DFT results

compound & space group & method & remark & energy of formation [eV per atom] & observed \\
\hline
ceria (CeO$_2$) & No. 225 & r2SCAN meta-GGA & - & -3.72 & formation enthalpy -1088.7 kJ/mol (cerianite, 298.15 K) \\
BaPdZn$_2$ & No. 160 & r2SCAN meta-GGA & - & -0.46 & - \\
MgZnS$_2$ & No. 166 & r2SCAN meta-GGA & - & -1.04 & - \\
ScIn$_2$YN$_4$ & No. 12 & DFT-LDA & doubtful: it includes the strain energy of another functional's geometry & -1.06 & - \\
Na$_2$HgSiS$_3$Se & No. 8 & DFT (PBEsol) & - & -0.76 & - \\
CaMg2Cu2 & I4/mmm & r2SCAN meta-GGA & - & -0.06 & - \\
Ba$_4$Ca$_3$ScSb$_4$ & No. 121 & DFT (PBEsol) & - & -0.83 & - \\
SrCuZnGa & R3m & DFT-LDA & doubtful: it includes the strain energy of another functional's geometry & -0.25 & - \\
LaPdAs & No. 216 & PET-OMat-S (machine-learned potential) & - & -1.08 & - \\
ScZrW$_4$ & No. 216 & PET-OMAD-S (machine-learned potential) & - & -0.07 & - \\
TiSi3C4 & Pmm2 & DFT (PBEsol) & - & -0.14 & - \\
Sc$_4$BS$_3$ & No. 65 & DFT (PBEsol) & - & -1.67 & - \\
Ca$_2$AuP & No. 160 & optB88-vdW & - & -0.99 & - \\
WRu$_2$Li & No. 225 & r2SCAN-L & - & -0.06 & - \\
LaScPtSi$_2$ & No. 119 & HSE06 hybrid DFT & doubtful: it includes the strain energy of another functional's geometry & -1.12 & - \\
InGa$_3$Al$_2$P$_6$ & No. 8 & PET-OMAD-S (machine-learned potential) & - & -0.41 & - \\
Cs$_5$K$_3$S$_2$Se$_2$ & No. 8 & PET-OMAD-S (machine-learned potential) & - & -1.06 & - \\
ScGaO$_3$ & No. 54 & DFT (PBEsol) & - & -2.70 & - \\
Ca$_2$MgNP & No. 123 & MS1 & - & -0.96 & - \\
MgGaP & No. 129 & r2SCAN+rVV10 & - & -0.40 & - \\
HfPb$_2$GeO$_8$ & No. 35 & revTPSS & doubtful: it includes the strain energy of another functional's geometry & -1.69 & - \\
In$_4$PAsSb$_2$ & No. 82 & r2SCAN meta-GGA & - & -0.30 & - \\
Ta$_8$Co$_3$Si & No. 89 & DFT (PBEsol) & - & -0.36 & - \\
Rb$_2$NaLi$_3$H$_6$ & No. 5 & WC & doubtful: it includes the strain energy of another functional's geometry & -0.28 & - \\
Pd$_3$RuSi$_8$ & No. 221 & r2SCAN meta-GGA & - & -0.24 & - \\
Sn$_2$HfGeAs$_4$ & No. 8 & HSE06 hybrid DFT & - & -0.04 & - \\
Zn$_2$PdPt$_3$Si$_4$ & No. 5 & PET-OMat-S (machine-learned potential) & - & -0.48 & - \\
Al2AsBi & I-42d & optB88-vdW & doubtful: it includes the strain energy of another functional's geometry & -0.25 & - \\
LaYNb$_2$O$_8$ & No. 82 & DFT (PBEsol) & - & -3.26 & - \\
In4AlGaP2As4 & Cm & DFT (PBEsol) & - & -0.24 & - \\
Cr2InB & P63/mmc & DFT-LDA & doubtful & 0.05 & - \\
Mg2ZnN2 & I4/mmm & DFT (PBEsol) & - & -0.55 & - \\